Computed values

AlYN2 [R3m] / DFT-PBE / lattice constant a: 3.413 Å / lattice constant c: 17.16 Å / density: 4.143 g/cm³ / mean distance to the nearest neighbour: 2.005 Å / shortest distance between two atoms: 1.896 Å